Formula, Symmetry, System, Theory, Remark, Result
4H-silicon carbide, P63mc, "complex formed by a substitutional sulfur impurity at the carbon site and a carbon monovacancy, on the hexagonal site of C and the hexagonal site of C, net spin 1 μB at charge +1 and 0 μB at charge 0", HSE06 + one-dimensional multiphonon theory, "other routes probably dominate; such values missed their lab check badly, and real capture can be far faster", "direct MPE hole capture cross section at 150 K (initial charge 0) 2.5e-20 cm²; direct MPE hole capture cross section at 450 K (initial charge 0) 7.5e-20 cm²; nonradiative hole capture coefficient at 300 K, direct multiphonon emission, for a centre initially in charge state 0 3.3e-13 cm³/s; E_a(σ_p) near 300 K, q = 0 before capture 0.03 eV"
gallium nitride, -, "complex formed by a substitutional oxygen impurity at the nitrogen site and a hydrogen interstitial defect, net spin 0 μB at charge +2 and 1 μB at charge +1, in a metastable form at charge +2", HSE06 + one-dimensional multiphonon theory, "one charge is never the lowest (negative U); the pair isn't bound at some charges; from an extrapolated curve; such values missed their lab check badly, and real capture can be far faster", σ_n(T = 150 K) for direct multiphonon capture of an electron at a defect of charge +2 5.3e-14 cm²